At the HSE06 level, orthorhombic YAuOS (Cmme) (-1% biaxial strain in the (001) plane) shows a longest Y–neighbour distance in the first coordination sphere of 2.240 angstrom and a lattice strain perpendicular to the (001) planes of 0.926 %.

According to r²SCAN, orthorhombic Y6Ir3CoNi2Zn3 (Imm2) (-1.5% uniaxial strain along [001]) has a longest Y–neighbour distance in the first coordination sphere of 3.556 angstrom.

At the r²SCAN level, monoclinic Y5Rh2O12 (C2/m) (at 4 GPa) shows a longest Y–neighbour distance in the first coordination sphere of 2.375 angstrom and a relative volume variation of -2.308 %.

According to GGA-PBEsol, orthorhombic Y2Ir2Co (Immm) (at 15 GPa) has a longest Y–neighbour distance in the first coordination sphere of 3.425 angstrom and a relative volume variation of -8.333 %.